DFT results

compound  space group  case  method  remark  result
CdSnAsSb  R3m  Li substituting for Cd, 1 in 7  DFT (r2SCAN)  -  substitution energy E_sub -0.09 eV
CuFeO  #129  -  rVV10  not the ground state  N(E) within ~0.2 eV of EF 0.741 states/eV per atom; spin polarization P close to the Fermi level -53.74 %; isotropic shear modulus μ (Hill approximation) 29.43 GPa; isotropic Young's modulus in the Voigt–Reuss–Hill (VRH) scheme 80.21 GPa; C11 158.7 GPa; C12 66.20 GPa
GaInPSb  #156  Sn_{P}, substitution level 1/9  hybrid DFT (HSE06)  -  substitution energy E_sub 1.71 eV
AlFe₂Ti₃  #123  (101) slab, 5.6 Å slab  DFT (PBEsol)  -  N(E) within ~0.2 eV of EF 1.157 states/eV per atom